An H atom (of a hydroxyl; nearest O at 0.976 and 2.03 Å; its O has Ga at 2.04 Å (which has 5 O), In at 2.26 Å (5 O), In at 2.42 Å (6 O)) at interstitial H (charge +1; as a hydroxyl; nearest metals Ga at 2.5 Å, In at 2.8 Å, In at 2.9 Å, In at 3.0 Å and In at 3.0 Å) in low-density amorphous structure of InGaZnO4 at 4.75 grams per cubic centimetre was studied in r2SCAN meta-GGA (remark: such values missed their lab check, which had only other elements; a learned potential made the glass; includes a lasting rearrangement of the glass), where its quadrupole coupling C_Q of ²H equals 0.263 MHz and its field-gradient asymmetry η equals 0.04.
Within LAK on r2SCAN geometries, an H atom (neighbours Ga at 1.65 Å (which has 3 O), In at 1.89 Å (4 O); nearest O at 2.75 and 2.76 Å) at an O vacancy holding one H (charge +1; as H on metal; the missing O was bonded to 1 In, 1 Ga and 1 Zn; nearest metals Ga at 1.8 Å, In at 2.0 Å, Zn at 2.8 Å, In at 3.4 Å and Zn at 3.7 Å) in amorphous In-Ga-Zn-O (In:Ga:Zn = 5:1:6) (remark: such values missed their lab check, which had only other elements; a learned potential made the glass) is found to have a quadrupole coupling C_Q of ²H of 0.072 MHz and a field-gradient asymmetry η of 0.33.
An H atom (neighbours Ga at 1.65 Å (which has 3 O), Ga at 1.85 Å (3 O); nearest O at 2.70 and 2.74 Å) at an O vacancy holding one H (charge +1; as H on metal; the missing O was bonded to 3 Ga; nearest metals Ga at 1.7 Å, Ga at 2.0 Å, Ga at 2.2 Å, Ga at 3.5 Å and Ga at 3.5 Å) in amorphous In-Ga-Zn-O (In:Ga:Zn = 1:3:2) was studied in r2SCAN meta-GGA (remark: such values missed their lab check, which had only other elements; a learned potential made the glass), where its quadrupole coupling C_Q of ²H equals 0.061 MHz and its field-gradient asymmetry η equals 0.42.
Within HSE06 on r2SCAN geometries, an H atom (neighbours In at 1.84 Å (which has 4 O), In at 2.04 Å (5 O); nearest O at 2.76 and 2.77 Å) at an O vacancy holding two H (charge +2; as one H on metal and a hydroxyl; the missing O was bonded to 2 In, 1 Ga and 1 Zn; nearest metals In at 2.0 Å, In at 2.2 Å, Ga at 2.2 Å, Zn at 2.9 Å and Ga at 3.4 Å) in amorphous In-Ga-Zn-O (In:Ga:Zn = 3:1:2) (remark: such values missed their lab check, which had only other elements; a learned potential made the glass) is found to have a quadrupole coupling C_Q of ²H of 0.056 MHz and a field-gradient asymmetry η of 0.18.
Within LAK on r2SCAN geometries, an H atom (neighbours Zn at 1.67 Å (which has 3 O), Zn at 1.70 Å (4 O); nearest O at 2.74 and 2.75 Å) at an O vacancy holding one H (charge +1; as H on metal; the missing O was bonded to 1 In and 2 Zn; nearest metals Zn at 1.8 Å, Zn at 1.9 Å, In at 2.8 Å, Zn at 2.8 Å and Zn at 3.3 Å) in amorphous In-Ga-Zn oxide (In:Ga:Zn = 1:1:2) (remark: such values missed their lab check, which had only other elements; a learned potential made the glass; the sign means little, as η is near 1) is found to have a quadrupole coupling C_Q of ²H of -0.043 MHz and a field-gradient asymmetry η of 0.93.
An H atom (neighbours In at 1.83 Å (which has 5 O), In at 1.86 Å (4 O); nearest O at 2.43 and 2.75 Å; H at 2.09 Å) at an O vacancy holding two H (charge 0; as two H on metals; the missing O was bonded to 4 In; nearest metals In at 1.8 Å, In at 2.4 Å, In at 2.5 Å, In at 3.1 Å and In at 3.7 Å) in amorphous In2O3 was studied in r2SCAN meta-GGA (remark: such values missed their lab check, which had only other elements; a learned potential made the glass), where its quadrupole coupling C_Q of ²H equals 0.068 MHz and its field-gradient asymmetry η equals 0.28.
An H atom (neighbours Ga at 1.53 Å (which has 3 O); nearest O at 2.70 and 2.75 Å; H at 2.08 Å) at an O vacancy holding two H (charge 0; as two H on metals; the missing O was bonded to 3 In and 1 Ga; nearest metals Ga at 1.9 Å, In at 2.3 Å, In at 2.6 Å, In at 2.6 Å and Ga at 3.3 Å) in amorphous In-Ga-Zn oxide (In:Ga:Zn = 2:1:2) was studied in HSE06 on r2SCAN geometries (remark: such values missed their lab check, which had only other elements; a learned potential made the glass), where its quadrupole coupling C_Q of ²H equals 0.087 MHz and its field-gradient asymmetry η equals 0.03.
Within LAK on r2SCAN geometries, an H atom (neighbours Ga at 1.57 Å (which has 3 O), Ga at 2.18 Å (4 O); nearest O at 2.40 and 2.69 Å) at interstitial H (charge -1; as H on metal; nearest metals Ga at 1.6 Å, Ga at 2.2 Å, Ga at 3.0 Å, Zn at 3.1 Å and Zn at 3.3 Å) in amorphous Ga-Zn oxide (Ga:Zn = 1:1) (remark: such values missed their lab check, which had only other elements; a learned potential made the glass; usually not the lowest form at this charge) is found to have a quadrupole coupling C_Q of ²H of 0.083 MHz and a field-gradient asymmetry η of 0.09.